Relaxed structures from a DFT study of Zn on Al's site at the Al core of the 30° Shockley partial in AlSb (F-43m)

They can include metastable forms and reference structures, such as a clean host or a free molecule. Learned potentials proposed many of the starting structures, and made any amorphous part.

The defect in the dipole's cell (Al287Sb288Zn, charge -1), relaxed in r2SCAN:
576
Lattice="23.3494 -21.4254 1.0394 22.1577 21.4254 -0.9375 0 0 17.4789" pbc="T T T"
Sb 13.612 10.252 -0.398
Al 16.155 11.134 -0.261
Al 31.293 11.136 -0.331
Sb 18.732 6.684 -0.21
Sb 26.313 6.663 -0.179
Al 21.264 7.562 -0.175
Al 28.83 7.551 -0.239
Sb 21.231 10.237 -0.19
Sb 28.789 10.225 -0.243
Al 23.757 11.121 -0.186
Sb 16.182 13.814 -0.233
Al 18.721 14.7 -0.156
Al 26.273 14.688 -0.18
Sb 23.877 3.103 -0.09
Al 18.804 4.011 -0.138
Al 26.399 3.986 -0.118
Sb 23.755 13.798 -0.147
Sb 18.79 17.376 -0.064
Sb 26.298 17.365 -0.097
Al 24.006 0.43 0.042
Al 16.574 0.458 0.048
Al 21.327 18.283 -0.037
Sb 14.118 -0.487 0.136
Al 14.142 -3.169 0.3
Al 29.263 -3.081 0.255
Sb 31.912 -7.553 0.423
Sb 34.453 -3.899 0.418
Al 11.684 -6.869 0.5
Al 34.443 -6.596 0.525
Sb 11.712 -4.238 0.508
Sb 9.135 -7.632 0.641
Al 6.643 -3.149 0.772
Al 37.012 -3.063 0.91
Sb 6.697 -0.456 0.932
Al 4.248 0.488 1.044
Sb 44.899 -0.461 1.165
Al 42.396 0.446 1.23
Sb 4.608 3.145 1.319
Sb 37.182 -0.404 1.366
Al 7.176 4.016 1.394
Sb 7.237 6.695 1.495
Al 37.561 4.071 1.613
Sb 37.615 6.736 1.653
Al 9.789 7.555 1.702
Sb 12.441 3.076 1.826
Sb 35.06 3.242 1.798
Al 32.583 7.613 1.799
Sb 32.567 10.277 1.83
Al 12.344 11.179 1.762
Sb 14.912 6.684 1.869
Sb 30.091 6.678 1.941
Sb 17.431 10.247 1.936
Sb 10.437 -0.669 1.997
Al 14.97 4.007 1.953
Al 30.177 3.997 1.971
Sb 22.529 6.67 2.017
Al 17.45 7.569 1.961
Al 25.053 7.552 2.005
Sb 25.014 10.227 1.995
Al 19.965 11.13 1.993
Al 27.532 11.113 1.951
Sb 19.978 13.807 2.031
Sb 27.52 13.786 1.986
Al 22.506 14.698 2.049
Sb 32.72 -0.459 2.08
Sb 20.079 3.114 2.069
Sb 27.665 3.1 2.069
Al 22.605 3.995 2.081
Sb 22.56 17.375 2.141
Al 25.082 18.282 2.116
Sb 25.303 -0.456 2.225
Al 20.24 0.446 2.245
Al 27.824 0.419 2.155
Sb 17.731 -0.449 2.293
Al 12.822 0.449 2.253
Sb 20.398 -18.298 2.394
Al 22.916 -17.39 2.357
Sb 22.989 -14.715 2.441
Al 22.99 -6.687 2.449
Sb 22.929 -4.014 2.376
Al 17.878 -3.123 2.404
Al 25.453 -3.126 2.378
Al 17.965 -13.809 2.505
Al 25.516 -13.821 2.452
Sb 17.974 -11.137 2.533
Sb 25.545 -11.145 2.482
Al 28.078 -10.254 2.53
Al 20.49 -10.249 2.484
Sb 20.469 -7.576 2.466
Sb 28.073 -7.579 2.5
Al 15.419 -6.707 2.55
Sb 15.377 -4.031 2.499
Sb 30.571 -4.001 2.474
Al 33.097 -3.041 2.546
Al 30.605 -6.671 2.581
Al 10.399 -3.284 2.619
Al 35.019 0.698 2.619
Sb 33.166 -11.175 2.69
Al 12.933 -10.291 2.674
Sb 12.92 -7.627 2.71
Sb 35.714 -7.552 2.741
Al 7.873 -6.757 2.84
Sb 7.885 -4.092 2.905
Al 38.263 -6.696 2.981
Al 8.163 0.459 3.001
Sb 38.322 -4.018 3.069
Al 40.882 -3.142 3.169
Sb 3.081 -0.46 3.237
Al 0.587 0.458 3.299
Sb 41.147 -0.472 3.396
Al 38.643 0.398 3.497
Sb 8.501 3.086 3.562
Sb 38.796 3.1 3.747
Al 11.078 3.915 3.943
Sb 11.075 6.619 3.917
Al 36.36 7.603 3.858
Al 33.861 4.164 3.995
Sb 33.824 6.808 3.991
Al 13.61 7.556 4.03
Sb 13.612 10.251 3.972
Al 31.308 11.136 4.034
Al 28.835 7.567 4.126
Sb 28.795 10.24 4.127
Al 16.152 11.139 4.11
Sb 16.173 13.822 4.141
Sb 16.257 3.114 4.179
Sb 31.421 3.091 4.161
Al 18.795 4.001 4.235
Al 26.397 3.99 4.24
Sb 18.726 6.676 4.161
Sb 26.321 6.668 4.188
Al 21.259 7.559 4.195
Sb 21.232 10.235 4.179
Al 23.759 11.123 4.184
Sb 23.767 13.802 4.221
Al 18.713 14.701 4.219
Al 26.288 14.696 4.188
Al 31.545 0.383 4.302
Sb 23.879 3.107 4.276
Sb 18.771 17.377 4.317
Sb 26.341 17.377 4.269
Al 21.306 18.282 4.338
Sb 21.535 -0.453 4.42
Sb 29.026 -0.456 4.405
Al 16.409 0.45 4.446
Al 24.042 0.436 4.397
Sb 24.163 -18.289 4.537
Al 19.137 -17.402 4.595
Al 26.699 -17.383 4.552
Sb 26.779 -14.707 4.64
Al 21.727 -13.823 4.634
Sb 24.259 -7.578 4.643
Sb 19.15 -4.019 4.586
Sb 26.734 -4.019 4.588
Al 21.662 -3.125 4.552
Al 29.264 -3.115 4.623
Sb 13.879 -0.469 4.563
Sb 19.21 -14.721 4.672
Al 29.319 -13.819 4.709
Sb 21.748 -11.145 4.666
Sb 29.359 -11.138 4.729
Al 16.716 -10.258 4.729
Al 24.273 -10.253 4.663
Sb 16.696 -7.587 4.719
Al 19.207 -6.692 4.653
Al 26.788 -6.691 4.67
Al 14.098 -3.139 4.674
Sb 14.211 -11.164 4.826
Al 31.9 -10.244 4.849
Sb 31.917 -7.552 4.79
Sb 34.487 -3.913 4.786
Al 11.625 -6.697 4.877
Al 34.454 -6.61 4.896
Sb 11.59 -3.998 4.892
Sb 9.129 -7.619 5.011
Al 6.708 -3.155 5.136
Sb 6.976 -0.472 5.242
Al 35.114 0.718 5.229
Al 37.063 -3.101 5.262
Al 4.446 0.456 5.375
Sb 44.82 -0.461 5.56
Al 42.32 0.449 5.635
Sb 37.431 -0.475 5.714
Sb 4.638 3.129 5.678
Al 7.194 4.006 5.744
Sb 7.248 6.688 5.852
Al 37.6 4.078 5.953
Sb 37.625 6.741 6.023
Sb 35.112 3.236 6.131
Al 9.795 7.553 6.065
Al 12.346 11.176 6.133
Sb 12.399 3.049 6.219
Sb 14.9 6.665 6.243
Al 32.578 7.622 6.202
Sb 32.563 10.283 6.212
Al 14.947 3.981 6.332
Al 30.157 3.996 6.329
Sb 30.087 6.676 6.304
Al 17.441 7.559 6.33
Sb 17.428 10.238 6.303
Al 27.53 11.109 6.323
Sb 20.085 3.115 6.436
Sb 27.647 3.104 6.438
Al 22.609 3.996 6.45
Sb 22.531 6.67 6.385
Al 25.054 7.55 6.372
Sb 25.013 10.225 6.365
Al 19.963 11.124 6.36
Sb 19.982 13.801 6.396
Sb 27.514 13.78 6.363
Al 22.509 14.697 6.413
Sb 32.963 -0.391 6.475
Sb 22.568 17.374 6.499
Al 25.09 18.288 6.47
Sb 17.76 -0.455 6.595
Sb 25.275 -0.461 6.612
Al 20.262 0.446 6.579
Al 27.781 0.43 6.577
Al 22.904 -17.389 6.731
Sb 20.382 -18.296 6.768
Sb 22.985 -14.712 6.812
Al 25.511 -13.812 6.823
Sb 20.468 -7.574 6.842
Al 22.989 -6.688 6.823
Sb 15.379 -4.038 6.84
Sb 22.927 -4.015 6.753
Sb 30.593 -3.983 6.843
Al 17.88 -3.127 6.759
Al 25.45 -3.129 6.754
Al 12.665 0.43 6.805
Al 17.973 -13.804 6.872
Sb 17.976 -11.133 6.907
Sb 25.547 -11.136 6.852
Al 20.492 -10.247 6.857
Al 28.081 -10.246 6.902
Sb 28.083 -7.567 6.87
Al 15.424 -6.713 6.905
Al 30.62 -6.664 6.949
Al 33.129 -3.037 6.891
Al 12.932 -10.296 7.009
Sb 12.923 -7.633 7.005
Sb 33.168 -11.177 7.058
Sb 35.713 -7.556 7.118
Al 7.867 -6.768 7.22
Al 10.373 -3.279 7.194
Sb 7.863 -4.106 7.312
Al 38.259 -6.695 7.364
Sb 38.308 -4.015 7.47
Sb 3.126 -0.452 7.528
Al 40.865 -3.133 7.553
Al 0.626 0.46 7.614
Al 8.002 0.488 7.557
Sb 10.369 -0.661 7.81
Sb 41.061 -0.456 7.819
Al 38.552 0.47 7.959
Sb 8.462 3.116 7.954
Sb 38.783 3.147 8.133
Al 36.358 7.612 8.226
Al 11.056 3.93 8.326
Al 33.866 4.054 8.346
Sb 11.065 6.628 8.29
Sb 13.614 10.248 8.341
Sb 33.849 6.728 8.352
Al 13.606 7.556 8.4
Al 31.293 11.135 8.408
Sb 16.278 3.115 8.545
Sb 31.389 3.132 8.532
Sb 18.732 6.684 8.529
Al 28.829 7.547 8.499
Sb 21.23 10.237 8.549
Sb 28.789 10.222 8.496
Al 16.156 11.132 8.478
Sb 16.184 13.812 8.507
Al 31.616 0.468 8.616
Sb 23.874 3.104 8.649
Al 18.804 4.012 8.601
Al 26.393 3.99 8.622
Sb 26.311 6.664 8.56
Al 21.263 7.562 8.564
Al 23.756 11.121 8.554
Sb 23.755 13.798 8.593
Al 18.723 14.699 8.584
Al 26.272 14.69 8.559
Sb 26.298 17.366 8.643
Sb 29.102 -0.448 8.749
Sb 18.792 17.375 8.676
Al 21.329 18.283 8.702
Sb 21.492 -0.452 8.8
Al 24.008 0.432 8.782
Al 16.573 0.457 8.787
Sb 24.174 -18.289 8.896
Al 26.709 -17.386 8.907
Al 21.649 -3.123 8.924
Sb 14.117 -0.487 8.876
Al 19.14 -17.395 8.974
Sb 19.21 -14.716 9.045
Sb 26.784 -14.709 9
Al 21.727 -13.82 9.006
Sb 21.753 -11.143 9.036
Al 24.277 -10.25 9.035
Sb 24.266 -7.575 9.013
Al 19.194 -6.688 9.025
Al 26.796 -6.685 9.04
Sb 19.133 -4.013 8.958
Sb 26.745 -4.011 8.957
Al 14.141 -3.17 9.039
Al 29.278 -3.113 8.995
Al 29.326 -13.83 9.072
Sb 29.36 -11.146 9.096
Al 16.705 -10.256 9.1
Sb 16.679 -7.582 9.092
Sb 14.189 -11.141 9.196
Al 31.899 -10.25 9.218
Sb 31.912 -7.556 9.163
Al 11.683 -6.87 9.239
Sb 11.711 -4.239 9.247
Sb 34.465 -3.909 9.16
Al 34.446 -6.609 9.266
Sb 9.134 -7.634 9.381
Al 6.643 -3.149 9.511
Al 37.025 -3.064 9.651
Sb 6.697 -0.456 9.671
Al 4.248 0.488 9.784
Sb 44.903 -0.461 9.904
Al 42.402 0.447 9.969
Sb 37.196 -0.405 10.1
Sb 4.608 3.145 10.059
Al 7.176 4.015 10.133
Sb 7.237 6.694 10.235
Al 37.573 4.075 10.354
Sb 37.617 6.739 10.394
Al 9.789 7.553 10.442
Sb 35.068 3.258 10.547
Al 32.585 7.613 10.546
Al 12.346 11.173 10.501
Sb 12.44 3.075 10.566
Sb 14.912 6.683 10.609
Sb 32.566 10.276 10.57
Sb 10.436 -0.669 10.736
Al 14.97 4.006 10.693
Sb 30.093 6.673 10.677
Al 17.45 7.569 10.701
Al 25.052 7.552 10.747
Sb 17.431 10.246 10.677
Sb 25.013 10.227 10.735
Al 19.965 11.129 10.733
Al 27.531 11.113 10.688
Sb 27.52 13.786 10.725
Sb 20.078 3.114 10.808
Sb 27.656 3.104 10.812
Al 22.604 3.996 10.823
Al 30.167 3.993 10.751
Sb 22.528 6.67 10.757
Sb 19.979 13.807 10.772
Al 22.506 14.698 10.789
Sb 32.74 -0.448 10.861
Al 27.826 0.43 10.933
Sb 22.56 17.375 10.881
Al 25.082 18.283 10.856
Sb 25.308 -0.457 10.963
Sb 17.73 -0.45 11.032
Al 12.821 0.449 10.993
Al 20.239 0.446 10.983
Sb 20.399 -18.297 11.133
Al 22.917 -17.39 11.097
Sb 22.931 -4.013 11.116
Al 17.878 -3.123 11.144
Al 25.456 -3.126 11.124
Sb 22.99 -14.714 11.18
Al 17.968 -13.807 11.244
Al 25.517 -13.82 11.191
Sb 25.546 -11.143 11.222
Al 20.491 -10.248 11.223
Sb 20.471 -7.574 11.205
Sb 28.074 -7.578 11.241
Al 22.991 -6.686 11.189
Sb 15.376 -4.032 11.239
Sb 30.567 -4.004 11.225
Sb 17.975 -11.135 11.272
Al 28.079 -10.254 11.27
Al 15.419 -6.708 11.289
Al 30.608 -6.679 11.324
Al 33.096 -3.068 11.278
Sb 33.166 -11.176 11.431
Al 12.933 -10.292 11.414
Sb 12.919 -7.628 11.449
Al 10.399 -3.284 11.359
Al 35.059 0.719 11.361
Sb 35.718 -7.558 11.481
Al 7.873 -6.757 11.579
Sb 7.885 -4.092 11.644
Al 38.266 -6.699 11.72
Al 8.162 0.459 11.741
Sb 38.325 -4.021 11.811
Al 40.885 -3.142 11.908
Sb 3.081 -0.459 11.977
Al 0.587 0.459 12.04
Sb 41.153 -0.473 12.134
Al 38.652 0.398 12.238
Sb 8.501 3.085 12.302
Sb 38.798 3.1 12.489
Al 36.361 7.604 12.601
Al 11.078 3.915 12.683
Al 33.862 4.166 12.75
Sb 11.075 6.618 12.657
Sb 33.825 6.81 12.736
Sb 13.612 10.25 12.713
Al 13.611 7.556 12.77
Al 16.152 11.139 12.85
Al 31.308 11.137 12.775
Sb 16.257 3.114 12.919
Sb 31.421 3.097 12.924
Sb 18.726 6.676 12.9
Sb 26.321 6.667 12.928
Al 21.259 7.558 12.936
Al 28.834 7.567 12.866
Sb 21.232 10.235 12.919
Sb 28.795 10.241 12.862
Al 23.759 11.123 12.924
Sb 16.173 13.822 12.881
Al 26.288 14.696 12.928
Sb 23.878 3.107 13.015
Al 18.795 4.001 12.976
Al 26.396 3.989 12.997
Sb 23.767 13.802 12.961
Al 18.713 14.701 12.959
Sb 26.341 17.377 13.009
Al 24.042 0.436 13.138
Al 31.547 0.392 13.099
Sb 18.771 17.377 13.059
Al 21.306 18.282 13.079
Sb 21.535 -0.453 13.155
Sb 29.029 -0.452 13.167
Al 16.409 0.45 13.185
Sb 24.163 -18.288 13.277
Al 19.139 -17.402 13.335
Al 26.699 -17.383 13.291
Sb 19.15 -4.019 13.324
Sb 26.735 -4.018 13.332
Al 21.662 -3.124 13.292
Sb 13.879 -0.469 13.303
Sb 19.211 -14.72 13.412
Sb 26.779 -14.707 13.38
Al 21.727 -13.822 13.373
Al 29.319 -13.819 13.449
Sb 21.749 -11.144 13.405
Al 24.273 -10.252 13.403
Sb 24.259 -7.578 13.383
Al 19.207 -6.691 13.392
Al 26.789 -6.69 13.413
Al 14.098 -3.139 13.413
Al 29.264 -3.112 13.38
Sb 29.359 -11.137 13.469
Al 16.716 -10.257 13.469
Sb 16.696 -7.586 13.458
Sb 31.917 -7.552 13.534
Sb 34.483 -3.911 13.524
Sb 14.211 -11.163 13.566
Al 31.9 -10.244 13.59
Al 11.624 -6.697 13.616
Al 34.454 -6.609 13.63
Sb 11.59 -3.998 13.631
Sb 9.129 -7.618 13.75
Al 6.708 -3.156 13.876
Al 37.062 -3.098 13.999
Sb 6.976 -0.472 13.981
Al 35.096 0.694 13.974
Al 4.446 0.457 14.115
Sb 44.819 -0.461 14.3
Sb 37.431 -0.473 14.447
Al 42.318 0.449 14.377
Sb 4.638 3.13 14.418
Al 7.194 4.007 14.483
Sb 7.248 6.689 14.592
Al 37.591 4.075 14.694
Sb 37.625 6.739 14.764
Al 9.795 7.554 14.804
Sb 35.109 3.221 14.876
Al 32.577 7.624 14.949
Al 12.344 11.18 14.871
Sb 12.4 3.05 14.959
Sb 14.9 6.665 14.983
Sb 30.084 6.685 15.041
Sb 17.427 10.238 15.043
Sb 32.564 10.285 14.952
Al 14.947 3.982 15.072
Al 30.164 4.007 15.107
Sb 22.532 6.669 15.125
Al 17.441 7.559 15.07
Al 25.056 7.55 15.114
Sb 25.013 10.225 15.104
Al 19.963 11.124 15.101
Al 27.531 11.108 15.061
Sb 19.981 13.801 15.136
Sb 27.515 13.78 15.101
Sb 32.97 -0.365 15.241
Sb 20.085 3.115 15.176
Sb 27.654 3.098 15.181
Al 22.61 3.995 15.192
Al 22.509 14.697 15.153
Sb 22.568 17.374 15.239
Al 25.09 18.287 15.21
Sb 17.761 -0.455 15.333
Sb 25.271 -0.46 15.349
Al 20.263 0.445 15.317
Al 27.783 0.418 15.357
Sb 20.381 -18.296 15.508
Al 22.903 -17.389 15.471
Sb 22.925 -4.016 15.492
Al 17.88 -3.127 15.498
Al 25.448 -3.128 15.499
Al 12.666 0.431 15.545
Sb 22.984 -14.712 15.552
Al 17.972 -13.806 15.612
Al 25.511 -13.812 15.563
Sb 17.976 -11.134 15.647
Sb 25.547 -11.136 15.592
Al 20.491 -10.248 15.596
Al 28.081 -10.244 15.642
Sb 20.467 -7.575 15.581
Sb 28.085 -7.566 15.611
Al 15.425 -6.712 15.644
Al 22.987 -6.688 15.563
Sb 15.379 -4.037 15.579
Sb 30.595 -3.973 15.594
Al 33.125 -3 15.618
Al 12.933 -10.294 15.749
Sb 12.923 -7.631 15.744
Al 30.62 -6.652 15.691
Sb 33.167 -11.176 15.798
Sb 35.71 -7.551 15.857
Al 10.373 -3.279 15.934
Al 7.867 -6.768 15.959
Al 38.256 -6.692 16.103
Sb 7.863 -4.106 16.051
Sb 38.302 -4.013 16.21
Al 40.86 -3.132 16.292
Sb 3.125 -0.452 16.268
Al 8.003 0.488 16.297
Al 0.625 0.459 16.355
Sb 10.37 -0.661 16.55
Sb 41.053 -0.455 16.559
Al 38.541 0.47 16.702
Sb 8.463 3.116 16.693
Sb 38.779 3.146 16.873
Sb 11.065 6.629 17.03
Al 36.357 7.616 16.966
Al 11.056 3.93 17.065
Al 33.833 4.048 17.084
Sb 33.855 6.725 17.091
Al 13.606 7.559 17.14
Zn 31.61 0.481 17.338
Sb 16.278 3.115 17.285
Sb 31.387 3.101 17.267
Sb 21.49 -0.452 17.539
Sb 29.136 -0.434 17.491
Sb 24.173 -18.289 17.636
Al 26.709 -17.386 17.647
Al 19.136 -17.397 17.714
Sb 26.784 -14.709 17.74
Al 21.725 -13.822 17.746
Sb 19.133 -4.013 17.697
Sb 26.743 -4.017 17.696
Al 21.648 -3.123 17.663
Sb 19.209 -14.718 17.785
Al 29.325 -13.829 17.811
Sb 21.751 -11.146 17.776
Sb 29.36 -11.145 17.835
Al 16.706 -10.254 17.839
Al 24.274 -10.253 17.774
Sb 16.68 -7.581 17.832
Sb 24.263 -7.579 17.752
Al 19.195 -6.688 17.764
Al 26.791 -6.687 17.779
Sb 14.191 -11.137 17.936
Al 31.899 -10.245 17.957
